1. FeScSb2O6 [Pcc2]: r²SCAN+U+rVV10 highest magnetic moment on any atom 3.88 μ_B, net magnetization 0.00 T, energy change from FM to the most stable non-FM ordering -127 meV per magnetic atom
2. Co4B6O13 [I-43m]: r²SCAN+U calculated density 4.02 g/cm³, formation energy ΔEcp relative to the most competing phases -37 meV per atom
3. V3O4 [Fmmm]: r²SCAN+U average volume per atom 10.1 Å³/atom
4. dichromium phosphide (111) [Pnma]: PBEsol surface formation energy 2.20 J m-2
5. Mg5Mo2O8 [P-3]: r²SCAN+U highest magnetic moment on any atom 1.69 μ_B, net magnetization 0.00 T, energy change from FM to the most stable non-FM ordering -358 meV per magnetic atom
6. Nb2V4O9 (0001) [P3c1]: r2SCAN (remark: may be polar) surface formation energy 1.44 J m-2
7. BaSnMoO6 [Pc]: r2SCAN calculated electronic band gap 2.77 eV
8. YZrIrO6 [Pca21]: r2SCAN E_form -2.62 eV/atom
9. Bi17W3O33 [P1]: r²SCAN+U average volume per atom 16.1 Å³/atom
10. Hf2Ti2Pd [I4/mmm], no spin: r2SCAN E_form -0.26 eV/atom
11. orthorhombic LaFeO3 [Pnma]: r2SCAN highest magnetic moment on any atom 3.80 μ_B, net magnetization 0.00 T, energy change from FM to the most stable non-FM ordering -311 meV per magnetic atom; vs lab value: ordered moment = 4.6 μB (for Fe), saturation magnetisation = 0.00829 T (orthoferrite (perovskite), 298 K, weak net moment of canted antiferromagnet)
12. PtSn3O3(O2) [Pc]: r²SCAN+rVV10 calculated density 8.08 g/cm³, formation energy ΔEcp relative to the most competing phases 716 meV per atom, atomization energy per atom 4.41 eV/atom, DOS at the Fermi level 0.07 per eV per atom
13. ZrTi3Cr2Mn6 (01-12) [P3m1]: r2SCAN surface formation energy 2.21 J m-2
14. CoPd7S2 (010) [P1]: r2SCAN (remark: perhaps lowered by a distortion) surface formation energy 1.15 J m-2
15. WMn [Pm-3m]: r2SCAN highest magnetic moment on any atom 2.24 μ_B, net magnetization 0.56 T, absolute DOS spin polarization at EF 63 %, energy change from FM to the most stable non-FM ordering 38.4 meV per magnetic atom
16. TaSe [I4/mmm]: r²SCAN+rVV10 average volume per atom 21.2 Å³/atom
17. MgNi4Al6SiO16 [I-42d]: r2SCAN average volume per atom 9.3 Å³/atom
18. Li3ScNi2 [P3]: r2SCAN average volume per atom 15.8 Å³/atom
19. CaFe2Ge2 [C2/m], double counting: fixed, bands: r2scan, kelvin: 600: r²SCAN+DMFT at 600 K with a fixed double counting, paramagnetic calculated paramagnetic-phase band gap from dynamical mean-field theory 0.0 eV, largest long-lived local moment of the paramagnet along a single axis from dynamical mean-field theory 1.35 μ_B, largest single-axis instantaneous local moment from dynamical mean-field theory 2.14 μ_B
20. Bi2NiTcO6 [R3]: r²SCAN+rVV10 calculated density 9.01 g/cm³, formation energy ΔEcp relative to the most competing phases 28 meV per atom, atomization energy per atom 4.79 eV/atom
21. ZnGa2S4 [P-42m]: r2SCAN calculated density 3.81 g/cm³, formation energy ΔEcp relative to the most competing phases 9 meV per atom, atomization energy per atom 3.59 eV/atom; vs lab value: ZnGa2S4 (defect chalcopyrite or defect stannite): density = 3.7 g/cm³ (298 K)
22. ZrV10O16 [C222]: r²SCAN+U stabilization energy of the best altermagnetic state over the best non-altermagnetic state 0.0 meV per magnetic atom
23. Ga2SiTe5 [C2]: r²SCAN+rVV10 E_form -0.23 eV/atom
24. Ag2IrGa [P2/m], no spin: r2SCAN calculated density 12.76 g/cm³, atomization energy per atom 4.08 eV/atom, DOS at the Fermi level 0.238 per eV per atom